First-principles data

monoclinic ordered WSTe0.25Se0.75 (Cm, No. 8) was studied in r2SCAN+D3(BJ), where its energy of mixing from WSSe and WSTe in the P-6m2 structure equals 1.172 meV/atom.